Computed values

We ran HSE06 hybrid DFT on Rb<sub>2</sub>LiNaS<sub>2</sub> (C2) and found that its calculated direct band gap is 2.936 eV.
We ran r2SCAN meta-GGA on AgZnInSeS₂ (P1) and found that its average distance d<sub>avg</sub> from Se to the 4 nearest atoms is 2.588 angstrom.
When Ga<sub>2</sub>BaS<sub>2</sub>Se<sub>2</sub> (Cccm) is calculated with PBEsol0, the calculated direct band gap is 3.973 eV.
We ran DFT (PBEsol) on Zn6SeTe5 (P3m1) and found that its hole effective mass (harmonic mean over directions) is 0.220 m_e, its polycrystalline shear modulus in the Voigt-Reuss-Hill approximation is 24.06 GPa, its E<sub>Hill</sub> is 62.49 GPa, its C11 is 85.75 GPa and its C12 is 38.36 GPa.
We ran DFT (PBEsol) on Pb<sub>3</sub>ZrO<sub>8</sub> (C222) and found that its volume is 15.7 Å^3/atom.
When Al<sub>2</sub>Hg (Fm-3m) is calculated with r2SCAN meta-GGA, the lowest zone-center optical phonon frequency (negative if imaginary) is 204.7 cm^-1.
We ran DFT (PBEsol) on Pt<sub>3</sub>ZrMg<sub>2</sub> (P4/mmm) (remark: without LO-TO splitting) and found that its highest phonon wavenumber at q = 0 (without LO–TO splitting) is 318 cm^-1.
When SrFeCoSi2 (I-4m2) (+0.75% biaxial strain in the (001) plane) is calculated with r2SCAN meta-GGA, the unit-cell edge length a is 4.005 angstrom, the length of lattice vector c is 10.51 angstrom, the mass density is 5.094 g/cm³, the mean nearest-neighbor separation is 2.448 angstrom, the minimum first-shell distance around Co is 2.245 angstrom and the distance from cobalt to the furthest atom in its first coordination sphere is 2.245 angstrom.
We ran SCAN on NbWGe<sub>2</sub>Si<sub>2</sub> (Cm) and found that its calculated VBM–CBM gap is 0.00 eV.
We ran DFT (PBEsol) on Ca2AuPd (P4/mmm) and found that its C13 is 45.95 GPa, its C33 is 91.34 GPa, its C44 is 30.51 GPa, its Drude plasma energy ħω_p averaged over directions is 5.538 eV, its bare in-plane plasma frequency ω<sub>p</sub>,ab is 5.491 eV and its intraband plasma frequency ω<sub>p</sub> (E ∥ c) is 5.632 eV.
We ran HSE06 hybrid DFT on CdMgSSe (P4/mmm) and found that its enthalpy of formation is -1.02 eV/atom.
When IrRh<sub>2</sub>Mg<sub>3</sub> (Cmmm) is calculated with PET-OMat-S (machine-learned potential), the polycrystalline shear modulus in the Voigt-Reuss-Hill approximation is 59.44 GPa, the E<sub>Hill</sub> is 153.3 GPa, the Poisson's ratio (Hill) is 0.289, the polycrystalline longitudinal elastic wave velocity v<sub>l</sub> is 4.835 km s⁻¹, the transverse sound velocity v<sub>t</sub> of the polycrystalline aggregate is 2.633 km s⁻¹ and the Debye temperature (elastic) is 353.0 K.
When SrHe2TiF6 (Fm-3m) (on the lattice of CaHe2TiF6) is calculated with r2SCAN meta-GGA, the calculated VBM–CBM gap is 5.80 eV.
We ran PET-MAD-S 1.6 (machine-learned potential) on Al<sub>2</sub>Nb<sub>3</sub>Ti<sub>3</sub>C<sub>4</sub> (P-3m1) (remark: without LO-TO splitting) and found that its highest phonon wavenumber at q = 0 (without LO–TO splitting) is 663 cm^-1.
When Au<sub>2</sub>Cs<sub>3</sub>I (Immm) is calculated with r²SCAN+SOC, the enthalpy of formation is -0.78 eV/atom.
When NaO<sub>3</sub> (sodium ozonide) (P2<sub>1</sub>) (-1% uniaxial strain along [001]) is calculated with r2SCAN meta-GGA, the unit-cell edge length a is 4.358 angstrom, the unit-cell parameter b is 4.118 angstrom, the length of lattice vector c is 6.075 angstrom, the mass density is 2.271 g/cm³, the mean nearest-neighbor separation is 1.598 angstrom and the minimum first-shell distance around O is 1.340 angstrom.